First-principles data

bixbyite In$_2$O$_3$, Rh-on-In substitution (RhIn), charge +2, spin 1, on the In site with 6 O at a mean 2.18 Å, about Ci symmetry, nucleus: In with 6 O at 2.12 to 2.28 Å, 3.35 Å from the atom with the most spin, mean of 2 alike by r2SCAN on HSE06 geometries (remark: the isotropic part lacks core polarization) => indium-115 isotropic HFC constant -10.7 MHz, anisotropic ¹¹⁵In hyperfine interaction constant b (A∥ = a + 2b) 0.31 MHz